Computed values

crystal	symmetry	theory	remark	r2SCAN+U phonon thermal conductivity in the a direction at 300 K from Boltzmann transport theory [W/m-K]	b-axis lattice thermal conductivity κ<sub>l</sub> at T = 300 K from Boltzmann transport theory at the r²SCAN+U level [W/m-K]	c-axis lattice thermal conductivity at 300 K from the Boltzmann transport equation with r2SCAN+U [W/m-K]	largest principal value of the r2SCAN+U BTE lattice thermal conductivity tensor at 300 K [W/m-K]	average κ<sub>L</sub> at 300 K without isotope scattering (r2SCAN+U, phonon BTE) [W/m-K]
SrLaMnNbO<sub>6</sub>	Pc, #7	r2SCAN+U	without scattering by spins	2.84	2.33	2.87	3.03	2.72